Calculated properties

| formula | case | theory | remark | result |
|---|---|---|---|---|
| initially bare Ru(10-10), after adsorbing 8.7 Cl per nm² | 0.92 nm² cell | r²SCAN+rVV10 | r2SCAN+rVV10's magnetism here may be an artefact | mean net atomic charge (Bader) before modification, surface Ru that gains 1 added Cl neighbours -0.03 e; average Bader charge on surface Ru atoms with 1 added Cl, after surface modification 0.14 e; mean Ru–Ru back-bond length before modification, for back bonds that stay intact, surface Ru bonded to 1 of the added Cl 2.642 Å; mean Ru–Ru back-bond length after modification, intact back bonds of surface Ru bonded to 1 added Cl 2.643 Å |
| clean Si(001)-(2×1) surface | band of the antisymmetric B-H stretch of BH2 bonded to Si and Sn (one mode per cell) at the reacting site after the step BH3(g) → BH2* + H* (at the two atoms of one dimer (bare Si and bare Sn)), 2.4 nm² cell | rev-vdW-DF2 | the product may have lower forms | average interatomic distance in the bonds that stretch 1.208 Å |
| the reaction Al(N(CH3)2)2(acac)* → Al(N(CH3)2)(acac)* + N(CH3)2* on Al/Cu-terminated η2-CuAl(001) (axes b < c < a) | acac: acetylacetonate | rev-vdW-DF2 | this method missed its lab check | Ea from the adsorbed reactant 0.50 eV; Ea,app (from the gas-phase reactant) -2.67 eV |
| 4H-silicon carbide | Cr on the C site, 4H polytype, quasi-cubic (k) C site, neutral, 2 unpaired electrons, Cr relaxed off the site, like an interstitial beside a vacancy, 1e20 defects/cm³, 300 K, relaxation-time approximation | PBEsol (partly with r²SCAN force constants) + T-matrix and Boltzmann transport | the same calculation in r2SCAN missed its lab check; leaves out scattering by the defect's spin or reorientation; from a small supercell, whose images affect the defect strongly | vibrational frequency below which modes carry 50% of the phonon heat flux 2.3 THz; MFP at the 50% point of the phonon thermal conductivity accumulation function 1900 nm |
| Ru substituting for Al at the Σ3 (112)[1-10] symmetric tilt grain boundary in L12 Al3Sc | one solute atom per 1.64 nm² | DFT (PBEsol) | not checked against measurements; the cut leaves faces that lie above the crystal's plain ones | Rice-Wang embrittlement energy per solute atom, signed negative for embrittlers and positive for cohesion enhancers, solute at its lowest-energy site on either fracture surface -0.09 eV |
| F_O defect in melt-quenched amorphous InGaZnO4 (quench rate: 270 K/ps) | mean over sites, Fermi level at the conduction band minimum, against ½F2 and ½O2 | HSE06 (relaxed in HSE06) | a learned potential made the glass; not checked against measurements | defect formation energy E^f[X^q] for q = +1 -0.78 eV |
| gaseous BCl2(OiPr) | name: dichloro(isopropoxy)borane | G0W0@ωB97X-D3(BJ)//ωB97X-D3(BJ) | - | ionisation energy of occupied level 13, counted from the highest, degenerate levels grouped 16.3 eV; ionisation energy of occupied level 14, counted from the highest, degenerate levels grouped 16.4 eV; ionisation energy of occupied level 15, counted from the highest, degenerate levels grouped 18.4 eV |
| an O vacancy with added 2 H near the interface of amorphous Al2O3 on β-Ga2O3(-201) | 3.1 Å into the amorphous Al2O3 from interface 1 | HSE06 hybrid DFT | one site in one model; a lower structure may be missing; the passivant doesn't stay bonded at the defect; its depth differs with its charge; not checked against measurements | binding energy (positive if bound) relative to 2 free H atoms (Fermi level at the VBM of β-Ga2O3) 10.80 eV; binding energy (positive if bound) relative to 2 free H atoms (Fermi level at mid-gap of β-Ga2O3) 6.61 eV |
| CH3CH2CH3_ads → CH3CH2CH2_ads + H_ads on silicon-terminated Mo5Si3(110) | - | rev-vdW-DF2 | not checked against measurements | reaction energy with each species adsorbed separately -0.26 eV |
| m-zirconium dioxide | complex formed by Ge on the Zr site and Hf on the Zr site, charge +1, spin 1/2, about C1 symmetry, nucleus: Zr with 7 O at 2.03 to 2.22 Å, 2.22 Å from the atom with the most spin | HSE06 hybrid DFT | the isotropic part is numerically unsure by about 3 MHz; the isotropic part lacks core polarization | zirconium-91 principal hyperfine coupling (smallest in magnitude) 8.09 MHz; zirconium-91 principal hyperfine coupling (intermediate in magnitude) 9.24 MHz; largest-magnitude principal value of the ⁹¹Zr hyperfine tensor 10.2 MHz |
| the reaction CH3OH* + F* → CH3O* + HF* on Pt(111) | - | harmonic transition-state theory on r²SCAN+rVV10//rev-vdW-DF2 | the same calculation in rev-vdW-DF2 missed its lab check on barriers | log10 of the reverse rate constant in s⁻¹ at 300 °C, per site at unit coverages 11.2 |
| gaseous SiF2(NiPr2) | name: (diisopropylamido)difluorosilicon | binary-encounter-Bethe (BEB) theory on G0W0 levels//ωB97X-D3(BJ) | not checked against measurements | peak position of the electron-impact ionization cross section 80 eV |
| amorphous ternary oxide containing gallium and zinc in a mole ratio of 2 to 1 | Zn atom (bonded to 4 O; 3.32 Å from the defect) at an O vacancy with one H 3.4 Å away (charge +1; as H on metal; the missing O was bonded to 2 Ga and 1 Zn; the metals nearest to the vacant site are Ga at 1.7 Å, Ga at 2.0 Å, Zn at 2.1 Å, Ga at 3.3 Å and Zn at 3.4 Å) | r2SCAN meta-GGA | such values missed their lab check; a learned potential made the glass | nuclear quadrupole coupling constant C_Q of ⁶⁷Zn -16.9 MHz; quadrupolar asymmetry 0.47 |
| amorphous GeS2 | reaction S-S + NH3 → S-NH2 + H-S of one molecule with one S-S bond, lowest found in a search over such bonds | r²SCAN on r²SCAN+rVV10 geometries | barely checked against measurements; a learned potential made the glass; probably about 0.2 eV too low, to judge by coupled cluster on molecules | saddle-point energy (isolated molecule + pristine glass taken as zero) 0.67 eV |
| gas-phase ligand exchange CoCp2 + Al(CH3)3 → Co(CH3)Cp + Al(CH3)2Cp | - | ωB97X-D3(BJ) | - | ΔS of reaction at 1 bar and 298 K 36.6 J/(mol K); ZPE contribution to the enthalpy of reaction 1.4 kJ/mol |
| dissociation of adsorbed Al(CH3)2Cl into adsorbed Al(CH3)Cl and CH3 on the Al/Co-terminated CoAl(110) surface bearing 6.6 Cl atoms per nm² | 0.91 nm² cell | r²SCAN+rVV10//rev-vdW-DF2 | the same calculation in rev-vdW-DF2 missed its lab check on clean surfaces' barriers; the energy of spin polarization is rev-vdW-DF2's; the program warned about an electronic state; the layer rearranges into a higher form than its reference, and a lower one may exist; any barrier to entering the layer is left out; the slab's lower magnetic state isn't used | Ea,app (from the gas-phase reactant) -0.13 eV |